DFT results

r2SCAN meta-GGA gives an O atom (bonded to 4 Zn; 3.32 Å from the defect) at an O vacancy (charge 0; the missing O was bonded to 1 Ga and 3 Zn; nearest metals Zn at 1.5 Å, Zn at 1.6 Å, Zn at 1.6 Å, Ga at 2.6 Å and Zn at 3.2 Å) in amorphous gallium-zinc oxide (1:5 Ga:Zn) (remark: not checked against measurements; a learned potential made the glass; with the core hole its sign may differ) an initial-state oxygen 1s core-electron binding energy minus its mean value in the film without defects of 0.06 eV and an initial-state O 1s core-level shift (CLS) from the same atom's binding energy in the pristine structure of -0.13 eV.
r²SCAN+rVV10//rev-vdW-DF2 gives RuO(CH₂CHCHCH₂)* → Ru(CH₂CHCHCH₂)* + O* on Ru(10-15) with 8.9 × 10¹⁴ O atoms/cm² present beforehand (1.35 nm² of surface per periodic cell) (remark: this method puts whole depositions too far uphill; the layer rearranges into a higher form than its reference, and a lower one may exist; the search may have missed a lower arrangement of the layer) a ΔE of reaction with adsorbates at infinite separation of -0.01 eV.